Computed values

Within HSE, Ga on Si's site next to a vacancy of Si in diamond cubic Si (space group Fd-3m) (charge 0, spin 1/2, about Cs symmetry, nucleus: Si with 4 Si at 2.36 Å, 5.91 Å from the atom with the most spin, mean of 2 alike) is found to have a site spin magnetisation (Voronoi-cell integration) of 0.015 electrons, a PAW-sphere s spin population of the atom of 0.001 electrons and a Np↑ − Np↓ in the atom's PAW sphere of 0.006 electrons.